crystal & symmetry & system & theory & remark & orientationally averaged effective hole mass (harmonic average) [m0] \\
\hline
tetragonal ordered Mg$_{0.8}$Zn$_{0.2}$Se & I$\bar{4}$m2, No. 119 & - & DFT (r2SCAN) & - & 0.588 \\
tetragonal CuAlTeS & P$\bar{4}$, No. 81 & - & DFT (r2SCAN) & doubtful & 0.441 \\
rhombohedral CaTlSCl & R3m, No. 160 & - & TASK & - & 0.862 \\
MgAlGaSnAs4 & I-4 & - & mTASK & - & 0.261 \\
InGaTe5 & Cmc21 & - & rev-vdW-DF2 & doubtful & 0.498 \\
α-zirconium nitride chloride & Pmmn, No. 59 & two-dimensional crystal, 2-layer & rVV10 & - & 0.484 \\
monoclinic ordered HfS$_{1.5}$Se$_{0.5}$ & Pm, No. 6 & two-dimensional crystal, 4-layer & rVV10 & doubtful: two programs disagree under rVV10 & 0.230 \\
HfSn2S4Se2 & C2/m & - & BEEF-vdW & doubtful & 0.386 \\